Calculated properties

## Li2HgSCl2 in Cmc21
G0W0 with spin-orbit coupling results
calculated energy gap: 5.75 eV

## Y2NiGa3 in P3m1
r²SCAN results
V/N: 19.6 A^3/atom